First-principles data

[vdW-DF3-opt1] hafnium zirconium titanium nitride (HfZr5TiN7) (Cm, no. 8), oxygen-on-nitrogen substitution (site 6 of 7), 1 out of 21: N(E) within ~0.4 eV of E_F = 0.352 states/eV per atom
[r2SCAN] intermetallic In2Au2Sn(10-10) (P-3m1, no. 164), 11.9 Å thin film: calculated band gap = 0.00 eV
[SevenNet-0 (machine-learned potential)] CaLaBi6 (P4/mmm), neutral Bi vacancy (next to 8 Bi and 4 La), 32-atom cell, from the pure elements: formation energy = 0.23 eV
[r2SCAN] hafnium rhodium germanide (HfRh3Ge2) (P63/mmc, no. 194), (10-10)-oriented surface, 11.0 Å thin film: average distance from each atom to its closest neighbor = 2.527 Å, height difference between the highest and lowest nuclei in the film = 9.741 Å, shortest nearest-neighbor distance = 2.365 Å